First-principles data

| Crystal | Space group | System | Theory | Largest screened d-shell local moment in the paramagnetic phase [μ_B] | Highest instantaneous on-site magnetic moment of the d electrons [μ_B] | Quasiparticle mass enhancement factor m*/mb |
|---|---|---|---|---|---|---|
| Sc3TiP2 | P63/mmc | at 6 GPa | PBEsol+DMFT | 0.403 | 1.780 | 1.217 |